Calculated properties

CaAg6Ge2 [No. 123] by HSEsol+SOC → calculated energy band gap 0.00 eV
Cd2Pb3S3Se2 [No. 166] by DFT-r2SCAN → heat of formation -0.66 eV per atom
Y4H11F [Cm], on the lattice of La4H11F by DFT-HSE06 (remark: doubtful: a control may not isolate what it is meant to, or may not be quite as described) → calculated smallest direct gap 2.220 eV
fcc argon by optB86b-vdW (remark: doubtful) → directionally averaged hole effective mass (harmonic mean) 2.661 m_0